Computed values

## Th3AsN3 in R-3
DFT-r2SCAN results
formation energy: -1.82 eV per atom

## Ba39Bi16O16Tc in I4/mmm, no. 139
r2SCAN+rVV10 results
formation energy: -1.87 eV per atom